Calculated properties

formula	symmetry	system	functional	result
ordered Hf₀.₅Zr₀.₅O₂	No. 7	Al_Zr–Si_Hf center, polar o-phase, Hf/Zr on alternating (001) planes, q = -1, defect point group C1	PBEsol at r2SCAN's lattice	average distance between the defect Si and its 3 neighbouring O atoms in a supercell of 96 lattice sites sampled at a single k-point 1.769 angstrom
rhombohedral AlLaO₃	No. 167	N_O–Si_Al center, q = +4, point group C1	PBEsol at r2SCAN's lattice	⟨d(Si–O)⟩ over 3 O neighbors of the defect Si 1.613 angstrom; ⟨d(N–O)⟩ over 2 O neighbors of the defect N 1.451 angstrom